Q: What does HSE06 on r²SCAN geometries give for an O atom (neighbours Ga at 1.83 Å (which has 4 O), Zn at 1.93 Å (4 O), Zn at 1.95 Å (4 O); H at 2.14 Å; 2.14 Å from the defect) at interstitial H (charge 0; as H on metal; nearest metals Zn at 1.8 Å, In at 2.4 Å, Zn at 2.5 Å, In at 2.9 Å and Ga at 3.2 Å) in reduced-density amorphous InGaZnO4 (ρ = 5.53 g cm⁻³) (remark: a learned potential made the glass; this form is never the stable one in HSE06)?
A: The net s spin on the atom (in its PAW sphere) is 0.010 electrons and the net p spin on the atom (in its PAW sphere) is 0.165 electrons.